{"compound": "BaSn2Ge2", "space_group": "I4/mmm", "system": "neutral C interstitial, 25-atom cell", "method": "BEEF-vdW", "remark": "doubtful", "density of states within about 0.4 eV of the Fermi energy [states/eV per atom]": 0.389}
{"compound": "BaSiTe3", "space_group": "P-1", "system": "(001) surface, 7.9 Å thick film", "method": "HSE06", "CBM depth below vacuum [eV]": 3.62}
{"compound": "HfN4Ti5Zr2", "space_group": "Pmm2", "system": "P_N center (next to 1 Hf and 5 Ti), 1/12 substitution", "method": "PBEsol", "density of states within about 0.4 eV of the Fermi energy [states/eV per atom]": 0.527}
{"compound": "lithium niobate-type zinc metagermanate", "system": "Rh_Ge center, 1/8 substitution", "method": "HSE06", "ΔE_sub [eV]": 3.17}
{"compound": "AlFeMnMo", "space_group": "P4mm", "system": "vanadium incorporated on the manganese sublattice, 1/8 substitution", "method": "vdW-DF-cx", "density of states within about 0.4 eV of the Fermi energy [states/eV per atom]": 0.731}
{"compound": "tetragonal scheelite bismuth orthovanadate", "space_group": "I41/a", "system": "Zr_Bi center, 1/4 substitution", "method": "HSE06", "remark": "doubtful", "computed max. energy gap near E_F [eV]": 1.800}
{"compound": "platinum monosulfide (PtS)", "space_group": "P42/mmc", "system": "Na_Pt center, 1/16 substitution", "method": "SOGGA", "ΔE_sub [eV]": 0.17}
{"compound": "Pd4RhTi5", "space_group": "P4/mmm", "system": "(101) surface, 8.4 Å thick film", "method": "r2SCAN+D3(BJ)", "density of states within about 0.2 eV of the Fermi energy [states/eV per atom]": 1.116}
{"compound": "B20 GeRu", "space_group": "P213", "method": "r2SCAN", "V/N [Å^3/atom]": 14.3}
{"compound": "AsIn3N2", "space_group": "P3m1", "method": "vdW-DF-cx", "density of states within about 0.4 eV of the Fermi energy [states/eV per atom]": 0.142}
{"compound": "BaCuPS4", "space_group": "I-4", "system": "neutral V_Cu center, 28-atom supercell, referenced to the pure elements", "method": "HSE06", "remark": "doubtful: it includes the strain energy of another functional's geometry", "formation energy E_f [eV]": 0.94}
{"compound": "CNNbTi", "space_group": "I41md", "system": "Sb_Nb center, 1/8 substitution", "method": "PBEsol", "density of states within about 0.4 eV of the Fermi energy [states/eV per atom]": 0.337}